Calculations on Ba3 Br1 Ca4 Cl1 H12 [P-6] with r²SCAN yield a formation energy from the elements of -0.9 eV per atom. Calculations on Co3Ni2CuTe2 [P3m1] with r²SCAN yield a formation energy from the elements of 0.0 eV per atom. Calculations on La2WO6 [Ccce] with r²SCAN yield a formation energy from the elements of -3.3 eV per atom. Measurements on La2WO6 (phase not stated) find a formation enthalpy of -2807 kJ/mol. With r²SCAN+rVV10, we obtain for B6 Ba2 Ir6 Na3 [I4/mmm] a formation energy from the elements of -0.4 eV per atom. Calculations on Al1 Cd1 Cu1 Te3 [Cm] with r²SCAN+rVV10 yield a formation energy from the elements of -0.4 eV per atom. With HSEsol, we obtain for rock-salt CaO [Fm-3m] a formation energy from the elements of -3.1 eV per atom. As measured, it has a formation enthalpy of -634.92 kJ/mol (lime, 298.15 K). With r²SCAN, we obtain for Cu2Au5 [C2/c] a formation energy from the elements of 0.0 eV per atom. Calculations on Be1 N4 Si2 Zn1 [Pc] with HSE yield a formation energy from the elements of -1.1 eV per atom. Calculations on Al1 Cu1 S3 Se2 Zn3 [C222] with HSE yield a formation energy from the elements of -0.9 eV per atom. Calculations on Fe2CoSn [Cmcm] with r²SCAN yield a formation energy from the elements of 0.1 eV per atom. Calculations on Cr1 Hf2 N4 [P63/mmc] with r²SCAN yield a formation energy from the elements of -1.4 eV per atom. With r²SCAN+D4, we obtain for Ga1 Ge1 Pt2 Se8 [P2/m] a formation energy from the elements of -0.4 eV per atom. Calculations on Cl15 Li31 Mn1 O8 S1 [Cm] with r²SCAN yield a formation energy from the elements of -2.0 eV per atom. Calculations on Ni8 O1 Se15 [P1] with HSEsol yield a formation energy from the elements of -0.5 eV per atom. Calculations on C27 Ta26 Y1 [Fm-3m] with r²SCAN yield a formation energy from the elements of -0.7 eV per atom. Calculations on Re1 Si2 Ta5 [P-4m2] with r²SCAN yield a formation energy from the elements of -0.4 eV per atom. With r²SCAN+rVV10, we obtain for Cd1 Hg3 S2 Te2 [C2] a formation energy from the elements of -0.3 eV per atom. Calculations on Ca2 Pt1 Si3 [Fmmm] with r²SCAN yield a formation energy from the elements of -0.8 eV per atom. With r²SCAN+U, we obtain for Mg4 O14 W3 [P-1] a formation energy from the elements of -2.5 eV per atom. Calculations on Ba2 Bi3 La2 [R-3m] with r²SCAN+rVV10 yield a formation energy from the elements of -1.1 eV per atom. With r²SCAN+rVV10, we obtain for Ag2CdSiTe2Se2 [C2] a formation energy from the elements of -0.3 eV per atom. With r²SCAN, we obtain for Ga2 Ru2 Th1 [Fddd] a formation energy from the elements of -0.6 eV per atom. Calculations on Cd7 Sb2 Te4 [P42/nmc] with r²SCAN+rVV10 yield a formation energy from the elements of -0.3 eV per atom. Calculations on B1 Cr1 [Pnma] with r²SCAN yield a formation energy from the elements of -0.4 eV per atom. When B1 Cr1 (orthorhombic, Cmcm) is measured, the formation enthalpy is -75.4 kJ/mol. Calculations on Cu3 Na3 P2 [R-3m] with r²SCAN yield a formation energy from the elements of -0.4 eV per atom. With r²SCAN+rVV10, we obtain for As4 Mo16 Ra1 Ta18 [P4/mmm] a formation energy from the elements of -0.3 eV per atom. With r²SCAN, we obtain for Al3 Cu1 La1 [P21/m] a formation energy from the elements of -0.5 eV per atom. With r²SCAN, we obtain for Ir1 Ni1 O4 [Cmmm] a formation energy from the elements of -1.0 eV per atom. Calculations on Cs3 Mn2 Se4 [Cmcm] with r²SCAN+rVV10 yield a formation energy from the elements of -1.2 eV per atom. With r²SCAN, we obtain for Ga1 O4 Zn3 [I-42m] a formation energy from the elements of -1.6 eV per atom. Calculations on Ba2 O1 [Ibam] with r²SCAN yield a formation energy from the elements of -1.9 eV per atom. Calculations on Cs1 Cu7 Sn8 [P-3m1] with LDA yield a formation energy from the elements of -0.1 eV per atom.